Computed values

Crystal & Symmetry & Theory & Computed E_g [eV] & measured \\
\hline
Na2Zn3(SeO3)4 & C2/c & r2SCAN0 & 6.29 & - \\
Ba4Ru3O10 & Cmce & PBE0 & 2.40 & - \\
Na2SiO3 & #36 & B3LYP & 5.95 & - \\
bunsenite (NiO) & - & r2SCAN+U & 3.44 & band gap 4.0 eV (NaCl type, approximate experimental value) \\